DFT results

According to RPBE on rescaled rev-vdW-DF2 geometries, outward H diffusion at the (100) facet of ferromagnetic Ni (1.8 × 10¹⁴ H atoms/cm², migration from the most favorable site 2.15–4.3 Å deep to the most favorable one no deeper than 2.15 Å) (remark: the same calculation in rev-vdW-DF2 missed its lab check) has an overall energy barrier without zero-point correction of 0.43 eV.